We ran HSE06 hybrid DFT on ordered Cd₀.₆₂₅Hg₀.₃₇₅S in P3m1 and found that its calculated band gap Eg is 1.25 eV.
When K₃AuSeS in R3c is calculated with DFT (PBEsol), the calculated band gap Eg is 2.30 eV.
When Sc₂TiAlN in P4/mmm is calculated with DFT-LDA, the calculated band gap Eg is 0.00 eV.
When Li₂SrPbAs₂ in P-3m1 is calculated with DFT (PBEsol), the calculated band gap Eg is 0.43 eV.
When ordered MnIn₀.₅Al₀.₅ in P4/mmm is calculated with rev-vdW-DF2, the calculated band gap Eg is 0.00 eV.
When Au₂Ga₂SeS₃ in Cm is calculated with r2SCAN meta-GGA, the calculated band gap Eg is 1.85 eV.
When Cr₂GaC in R3m is calculated with DFT-LDA, the calculated band gap Eg is 0.00 eV. In the lab, Cr2GaC (Cr2AlC type, P63/mmc) shows a band gap of 0 eV (a metal, no gap).
When ordered MgSe₀.₅Te₀.₅ in I-42d (biaxially strained by -1.5% in the (100) plane) is calculated with evGW0@PBEsol, the calculated band gap Eg is 3.64 eV.
When TiRuAl₄ in Amm2 is calculated with DFT (PBEsol), the calculated band gap Eg is 0.00 eV.
We ran GW (G0W0 from r²SCAN) on MgZn₂S₃ in I-4m2 and found that its calculated band gap Eg is 3.97 eV.
When Cu₂Te₂Se in R-3m is calculated with DFT (PBEsol), the calculated band gap Eg is 0.00 eV.
We ran HSEsol on double perovskite Sr₂AlTaO₆ and found that its calculated band gap Eg is 5.08 eV.
When V2Ni2PtPd in Pmm2 (-1% biaxial strain in the (100) plane) is calculated with OFR2, the calculated band gap Eg is 0.00 eV.
We ran sX-LDA on Hg₃Cd₅S₅Se₃ in P3m1 and found that its calculated band gap Eg is 0.54 eV.
We ran HSE06 hybrid DFT on Ca₂Zn₃Si in R-3m and found that its calculated band gap Eg is 0.00 eV.
When SnTa₂S₄Se₂ in C2/m is calculated with HSE06+D3(BJ), the calculated band gap Eg is 0.00 eV.